gas-phase ion-pair formation e⁻ + YH(tBu)2 → YH(tBu)⁺ + tBu⁻ + e⁻ by ωB97M-V//ωB97X-D3(BJ) (remark: not checked against measurements) => 0 K thermochemical limit for the reaction 8.03 eV